{"compound": "an N vacancy near the interface of Si3N4 on the polar faces of Al0.25Ga0.75N", "system": "5.9 Å into the Al0.25Ga0.75N from interface 2, the N face, (000-1), of Al0.25Ga0.75N against Si3N4, at a site bonded to 2 Al + 2 Ga", "method": "TASK", "remark": "one site in one model; shallow levels aren't counted", "most stable defect charge state with the Fermi energy at the valence-band maximum of Al₀.₂₅Ga₀.₇₅N [e]": 1, "stable defect charge state at EF = EC of Al₀.₂₅Ga₀.₇₅N [e]": -1}
{"compound": "an O vacancy near the interface of SiO2 on the polar faces of Al0.25Ga0.75N", "system": "2.7 Å into the amorphous SiO2 from interface 2, the N face, (000-1), of Al0.25Ga0.75N against SiO2, at a site bonded to 2 Si", "method": "TASK", "remark": "one site in one model; shallow levels aren't counted; includes a wider rearrangement of the stack", "most stable defect charge state with the Fermi energy at the valence-band maximum of Al₀.₂₅Ga₀.₇₅N [e]": 2, "stable defect charge state at EF = EC of Al₀.₂₅Ga₀.₇₅N [e]": 0.00}
{"compound": "an N vacancy with added O near the interface of Al2O3 on Al0.25Ga0.75N(0001)", "system": "1.5 Å into the Al0.25Ga0.75N from interface 1, the Ga face, (0001), of Al0.25Ga0.75N against Al2O3", "method": "HISS", "remark": "one site in one model; shallow levels aren't counted", "most stable defect charge state with the Fermi energy at the valence-band maximum of Al₀.₂₅Ga₀.₇₅N [e]": 1, "stable defect charge state at EF = EC of Al₀.₂₅Ga₀.₇₅N [e]": -1}